Simulation summary

Task: estimate the r2SCAN ΔSCF on r2SCAN+rVV10 geometries result for a surface Zr atom (bonded to 6 O, and to Cl of the adsorbate; 1.5 Å below the adsorbate-free surface's top heavy atom; one of 2 alike) beside intact adsorbed MoOCl4 on hydroxylated (-111) surface of monoclinic ZrO$_{2}$ with 4.5 bridging OH groups per nm² (adsorbate coverage of 0.75 per nm²) (remark: its lab check passed, but had no case like this; a bond of the surface opens; less sure for a transition metal in a compound).
Answer: Zr 3d5/2 CLS relative to the substrate component 0.08 eV, initial-state contribution to the substrate-referenced zirconium 3d5/2 binding-energy shift 0.09 eV and ΔBE_final(Zr 3d5/2) vs. substrate peak -0.01 eV